Simulation summary

Calculations on a chromium-for-iron substitution in alpha-FeSi2 (substituted fraction x = 1/8) with OFR2 yield a density of states within about 0.4 eV of the Fermi energy of 0.303 states/eV per atom.
Calculations on a tin-for-phosphorus substitution in NiAs-type AlP (substituted fraction x = 1/18) with r²SCAN yield a density of states within about 0.4 eV of the Fermi energy of 0.170 states/eV per atom.
With r2SCAN+rVV10, we obtain for a neutral interstitial hydrogen atom in Hf4TaSe10 (hafnium tantalum selenide) (C2/m) (30 atoms/cell) a density of states within about 0.4 eV of the Fermi energy of 0.197 states/eV per atom.
Calculations on Mg2LaSi2 (magnesium lanthanum silicide) (P4/mmm) with optB88-vdW yield a density of states within about 0.4 eV of the Fermi energy of 0.297 states/eV per atom.
Calculations on Lu substituting for Sc in Sc2MnPd9 (P4/mmm) (1 in 4) with r²SCAN yield a density of states within about 0.4 eV of the Fermi energy of 0.701 states/eV per atom, a near-E_F spin polarization of -2.67 %, a net spin magnetisation per cell of 9.267 Bohr magnetons and a highest spin magnetic moment among all atomic sites of 4.219 Bohr magnetons.
Calculations on a niobium-for-cobalt substitution in D019 Co3Mo (substituted fraction x = 1/18) with GGA-PBEsol yield a density of states within about 0.4 eV of the Fermi energy of 1.073 states/eV per atom, a net spin magnetisation per cell of 0.000 Bohr magnetons and a highest spin magnetic moment among all atomic sites of 0.000 Bohr magnetons.
With GGA-PBEsol, we obtain for a gallium-for-platinum substitution (next to 8 Fe and 4 Pt) in Fe-Pt compound Fe5Pt3 (Cmmm) (substituted fraction x = 1/12) a density of states within about 0.4 eV of the Fermi energy of 0.972 states/eV per atom, a near-E_F spin polarization of -34.41 %, a net spin magnetisation per cell of 57.05 Bohr magnetons and a highest spin magnetic moment among all atomic sites of 2.747 Bohr magnetons.
Calculations on a neutral interstitial carbon atom in delafossite CoPdO2 (R-3m) (28 atoms/cell) with PBEsol+SOC yield a density of states within about 0.4 eV of the Fermi energy of 0.332 states/eV per atom.